Simulation summary

Task: estimate the r2SCAN with HSE06's shift result for glassy Zr15.1Hf11.8Al9.9O52.5N10.7 (remark: a learned potential made the glass).
Answer: theoretical Tauc gap 3.92 eV and refractive index at 633 nm 2.188

Task: estimate the r2SCAN result for glassy germanium-silicon-tellurium-selenium (44 at.% Ge, 23 at.% Si, 20 at.% Te and 13 at.% Se) (remark: a learned potential made the glass).
Answer: static dielectric constant 17.0

Q: What does r2SCAN give for glassy Hf-Y-Sc-O (cation ratio Hf:Y:Sc = 52:33:15) (remark: a learned potential made the glass)?
A: The static dielectric constant is 19.9.

Q: What does r2SCAN+rVV10 give for glassy Hf-Si-Ta-O (cation ratio Hf:Si:Ta = 35:34:31) (remark: a learned potential made the glass)?
A: The density is 6.323 g/cm³, the Young's modulus is 90.7 GPa, the mean coordination of the cations is 5.20, the mean bond length is 1.926 Å and the formation energy is -3.20 eV/atom.

Q: What does r2SCAN give for glassy Si-Mg-O (cation ratio Si:Mg = 61:39) (remark: a learned potential made the glass)?
A: The formation energy is -2.913 eV/atom.

Q: What does r2SCAN+rVV10 give for amorphous In54Si20Al16Ga10 oxide (remark: a learned potential made the glass)?
A: The density is 5.237 g/cm³, the Young's modulus is 98.4 GPa, the mean coordination of the cations is 5.00, the mean bond length is 1.995 Å and the formation energy is -2.28 eV/atom.

Q: What does r2SCAN give for glassy Zn-Si-Sn-In-O (cation ratio Zn:Si:Sn:In = 44:23:22:11) (remark: a learned potential made the glass)?
A: The static dielectric constant is 12.2.

Task: estimate the r2SCAN result for glassy Al-doped SiO2 (16 cation % Al) (remark: a learned potential made the glass).
Answer: static dielectric constant 4.29

Task: estimate the r2SCAN+rVV10 result for glassy germanium-tellurium-selenium (34 at.% Ge, 45 at.% Te and 21 at.% Se) (remark: a learned potential made the glass).
Answer: density 5.123 g/cm³, Young's modulus 21.3 GPa, mean coordination 2.73, mean bond length 2.595 Å and formation energy -0.0157 eV/atom

Task: estimate the r2SCAN+rVV10 result for glassy Al-Zr-Si-O (cation ratio Al:Zr:Si = 65:24:11) (remark: a learned potential made the glass).
Answer: density 3.679 g/cm³, Young's modulus 128 GPa, mean coordination of the cations 4.89, mean bond length 1.889 Å and formation energy -3.29 eV/atom

Task: estimate the r2SCAN with HSE06's shift result for amorphous As23Ge14S40Se23 (remark: a learned potential made the glass).
Answer: refractive index at 1550 nm 2.333

Q: What does r2SCAN give for melt-quenched amorphous WZr (remark: a learned potential made the glass)?
A: The density is 11.59 g/cm³, the mean coordination is 12.6, the mean bond length is 3.050 Å and the formation energy is 0.230 eV/atom.